Simulation summary

[v2-sregTM] Mg6Bi2N (Fm-3m, cubic), neutral point defect Mg_Bi, cell size N_atoms = 36: density of states within about 0.4 eV of the Fermi level = 0.209 states/eV per atom
[r2SCAN+rVV10] CoNiCu3Al5 (P4mm, tetragonal), point defect Ga_Al (site 5 of 5), site fraction 1/20 (remark: doubtful: it includes the strain energy of another functional's geometry): substitution energy = 0.55 eV
[BEEF-vdW] ZnC4H2O4 (C2/c, monoclinic), point defect P_C (next to 1 H), site fraction 1/16 (remark: doubtful: it includes the strain energy of another functional's geometry): substitution energy = 1.33 eV
[PBEsol] Pd2InGa (P4/mmm), Sn substituting for In, 1 in 8: substitution energy = 0.16 eV
[MACE-MPA-0 (machine-learned potential)] In4NP2As (Pm, monoclinic), point defect Se_As, site fraction 1/4: substitution energy = -0.74 eV
[r2SCAN+SOC] Mg3RhPd2Ga3 (P-62m), Li substituting for Mg, 1 in 9 (remark: doubtful: it includes the strain energy of another functional's geometry): substitution energy = 0.19 eV
[r2SCAN] SrAg3Al2 (Cmcm, orthorhombic): density of states within about 0.4 eV of the Fermi level = 0.365 states/eV per atom
[mBEEF] ordered Sn0.75Ge0.25Se (Pm, monoclinic), point defect Te_Se (site 1 of 4), site fraction 1/16 (remark: doubtful: it includes the strain energy of another functional's geometry): substitution energy = 0.25 eV
[HSE06] MgTiN2 (R-3m, rhombohedral), (11-20) face, 7.5 Å slab: computed band gap = 1.61 eV
[N12] Ti3MoIr2 (Cmmm, orthorhombic): density of states within about 0.2 eV of the Fermi level = 0.454 states/eV per atom
[PET-OMat-S (machine-learned potential)] CaRh4P3 (P4/mmm, tetragonal), neutral point defect Va_Rh, 32-atom host supercell, chemical potentials taken from the elemental phases: defect formation energy = 1.56 eV
[r2SCAN+D3(BJ)-ATM] NbWMo2Te8 (Pm, monoclinic), point defect Sb_Te (site 7 of 8), site fraction 1/32 (remark: doubtful: it includes the strain energy of another functional's geometry): substitution energy = 0.71 eV
[OFR2] Mg6CrMnO8 (P4/mmm, tetragonal), neutral point defect Va_O (next to 4 Mg and 2 Mn), cell size N_atoms = 32: density of states within about 0.4 eV of the Fermi level = 0.140 states/eV per atom, spin polarisation near the Fermi level = -26.46 %, net spin moment of the cell = 16.99 μB, largest spin moment on one atom = 4.219 μB
[HSE12s] K3CrH6 (Fm-3m, cubic), (110) face, 5.9 Å slab: electron affinity = 1.28 eV
[HISS] ilmenite-type ZnSiO3 (R-3, rhombohedral), (11-20) face, 4.8 Å slab: ionization energy = 8.64 eV
[LDA] ZrMnZnCu3 (R3m, rhombohedral): energy of formation = -0.04 eV/atom
[LDA] IrRh3 (Pmmm, orthorhombic), (110) face, 10.9 Å slab: computed band gap = 0.00 eV
[Hartree-Fock] La2Pd2O5 (P42/m, tetragonal), point defect In_Pd, site fraction 1/8: net spin moment of the cell = 1 μB, largest spin moment on one atom = 0.928 μB
[HSE06] Sc4SbS2 (P21/m, monoclinic), point defect B_S, site fraction 1/8 (remark: doubtful: it includes the strain energy of another functional's geometry): substitution energy = 2.78 eV
[PBEsol] MnFeAl2, (110)-cut slab, thickness ≈ 8 Å: density of states within about 0.2 eV of the Fermi level = 0.730 states/eV per atom, spin polarisation near the Fermi level = -40.25 %, largest spin moment on one atom = 2.835 μB
[r2SCAN] ordered Hg0.5Zn0.5Se0.25Te0.75 (P3m1, trigonal): energy of formation = -0.37 eV/atom
[HSE06] MgAg2SiTe4 (I-42m, tetragonal), (100) face, 12.6 Å slab: ionization energy = 6.00 eV
[PET-OMat-S+D3(BJ) (machine-learned potential)] VAlO3 (P21/m, monoclinic), (010) face, 12.2 Å slab (remark: not the ground state): surface energy = 1.82 J/m2
[PBEsol] Nb2Mo2AlC3 (P63/mmc, hexagonal), point defect W_Mo, with 6.25% tungsten: density of states within about 0.4 eV of the Fermi level = 0.459 states/eV per atom
[HSE06] Cs3FeBr5 (I4/mcm, tetragonal), point defect Cl_Br (next to 1 Fe), site fraction 1/20: substitution energy = -0.36 eV
[PBEsol] delafossite ScCuO2 (R-3m, rhombohedral), point defect Ta_Sc, site fraction 1/7: substitution energy = 4.45 eV
[Hartree-Fock] Al7N2As5 (Cm, monoclinic), point defect Cd_Al (site 4 of 4), site fraction 1/14 (remark: doubtful): net spin moment of the cell = 0.000 μB, largest spin moment on one atom = 0.000 μB
[SOGGA11] Ca2SnO4 (Pbam), As substituting for O (4-fold site), 1 in 16 (remark: doubtful: it includes the strain energy of another functional's geometry): substitution energy = 5.56 eV
[HSE06] AgGa2Se4 (P-42m, tetragonal), neutral point defect O_i, 28-atom host supercell, chemical potentials taken from the elemental phases (remark: doubtful: it includes the strain energy of another functional's geometry): defect formation energy = -1.15 eV
[r2SCAN] SrPd2P4 (I4/mmm): lattice constant a = 6.925 Å, lattice constant c = 5.661 Å, density = 5.192 g/cm³, mean distance to the nearest neighbour = 2.387 Å, shortest distance between two atoms = 2.177 Å
[HSEsol] VCdI4, neutral point defect Va_V in a sheet, cell size N_atoms = 36: computed gap between filled and empty levels = 1.242 eV, net spin moment of the cell = 13 μB, largest spin moment on one atom = 2.821 μB
[HSE06] Al2C (P63/mmc, hexagonal), neutral point defect Va_C, 54-atom cell, C-rich growth conditions (remark: doubtful: it includes the strain energy of another functional's geometry): defect formation energy = 2.50 eV